YP5 (P21/m), -0.8% uniaxial strain along [010]; r2SCAN; total energy per atom referenced to zero strain 0.651 meV/atom; stress along the uniaxial loading direction (positive for tension) -1.274 GPa
tetragonal BeMgZn2S4 (P-42m), -1% biaxial strain in the (100) plane; PBEsol; total energy per atom referenced to zero strain 1.119 meV/atom; mean biaxial stress (tension positive) -0.975 GPa
MgHg4STe4 (Imm2), -3% uniaxial strain along [001], other dimensions held; PBEsol+D3; total energy per atom referenced to zero strain 4.629 meV/atom; stress along the uniaxial loading direction (positive for tension) -1.627 GPa
rhombohedral ordered AlP0.5Sb0.5 (R3m), -3% biaxial strain in the (10-10) plane; PET-OMAD-S+D3(BJ) (machine-learned potential); total energy per atom referenced to zero strain 16.06 meV/atom; mean biaxial stress (tension positive) -3.659 GPa